DFT results

Calculations on GaAl2AsSb2 (P3m1) with PET-OMat-S+D3(BJ) (machine-learned potential) yield a single-crystal elastic constant C44 of 27.33 GPa and a max. Γ phonon freq. (computed cell) of 364.6 cm⁻¹.

Calculations on ordered PbS0.8Se0.2 (R-3m) with MACE-MPA-0 (machine-learned potential) yield a single-crystal elastic constant C44 of 35.25 GPa, a Hill-averaged Poisson ratio of 0.286, a longitudinal wave speed cL in a polycrystal of 3.297 km s⁻¹, a polycrystalline transverse sound velocity of 1.805 km s⁻¹ and an elastic Debye temperature θD of 197.7 K.

With PET-OMat-S (machine-learned potential), we obtain for IrCo2Ni (P3m1) a single-crystal elastic constant C44 of 83.73 GPa.

With PET-MAD-S 1.6 (machine-learned potential), we obtain for PbSiS3 (R3c) a single-crystal elastic constant C44 of 5.90 GPa.